[rev-vdW-DF2//r2SCAN+rVV10] bare tungsten(110), bis(cyclopentadienyl)dimethylhafnium adsorbed on a full inhibitor layer of ethanol (bound by EtOH → C2H5O* + ½ H2; 6.7 per nm²), slab cell with a surface area of 1.48 nm² (remark: not checked against measurements): energy change on adsorption of the intact molecule (negative if bound) = -0.54 eV
[r2SCAN + Boltzmann transport with a constant mean free path] La3Pd4 [R-3], r2SCAN structure (remark: not checked against measurements): transverse orbital magnetoresistance Δρ/ρ at Bλ = 100 T nm (averaged over three axes) = 3.7 %, transverse orbital magnetoresistance Δρ/ρ at Bλ = 1000 T nm (averaged over three axes) = 96 %, ordinary (orbital) longitudinal magnetoresistance averaged over three axes at a field–mean-free-path product of 100 T nm = 2.0 %, ordinary (orbital) longitudinal magnetoresistance averaged over three axes at a field–mean-free-path product of 1000 T nm = 39 %